1. SnHfGe<sub>2</sub>O<sub>7</sub> (space group C2, monoclinic), neutral vacant Ge site (Va<sub>Ge</sub>), 33-atom simulation cell, with respect to the elemental phases: r2SCAN+D3(BJ) formation energy 2.7 eV
2. FrPbCO<sub>3</sub>F (space group P-6m2, hexagonal), neutral native F interstitial (F<sub>i</sub>), 28-atom simulation cell, with respect to the elemental phases: mBEEF (remark: doubtful: it includes the strain energy of another functional's geometry) formation energy -0.5 eV